Calculations on the LaSSe(012) surface (space group P21/c) with r²SCAN yield a surface energy of 0.6 J/m2. Calculations on the Al6CoIr(21-30) surface (space group P-6m2) (no spin) with r²SCAN yield a surface energy of 1.5 J/m2. Calculations on the As3PSn2Zn2(30-1) surface (space group C2) with r2SCAN+rVV10 yield a surface energy of 0.9 J/m2. With r²SCAN, we obtain for the alpha-tin(II) selenide(100) surface (space group Pnma) a surface energy of 0.1 J/m2. With r²SCAN, we obtain for the Ge2LaMoN7Th(110) surface (space group Cmm2) (remark: may be polar) a surface energy of 1.4 J/m2. With r²SCAN, we obtain for the La2S5Sn(221) surface (space group Pbam) a surface energy of 0.6 J/m2. Calculations on the silver metaniobate(001) surface (space group Pbcm) with r²SCAN yield a surface energy of 0.9 J/m2. With r²SCAN, we obtain for the CsO6SbTi2(001) surface (space group P21/m) a surface energy of 0.0 J/m2. Calculations on the AlMn4Si3(11-20) surface (space group R3) with r²SCAN yield a surface energy of 1.9 J/m2. Calculations on the mercury indium selenide(001) surface (space group P-42m) with r2SCAN+rVV10 yield a surface energy of 0.4 J/m2. With r2SCAN+rVV10, we obtain for the (20-21) surface of Y(O2)F (space group P-6m2) (remark: perhaps lowered by a distortion) a surface energy of 0.6 J/m2. Calculations on the As2HgO6(11-20) surface (space group P-31m) with r²SCAN yield a surface energy of 0.7 J/m2.